Calculated properties

Within DFT (PBEsol), a substitutional Te impurity at the Sb site in CsSnSb (P6₃mc) (1/8 substitution) (remark: doubtful: the moment doesn't fit the electron count, so bands are partly filled on this k-mesh) is found to have a total spin magnetic moment of the cell of 0.667 μ_B and a highest spin magnetic moment among all atomic sites of 0.068 μ_B.
Within DFT-LDA, Si substituting for Al (site 4 of 4) in Ga4Al4P7As (R3m) (1 in 12) (remark: doubtful) is found to have a total spin magnetic moment of the cell of 0.000 μ_B and a highest spin magnetic moment among all atomic sites of 0.000 μ_B.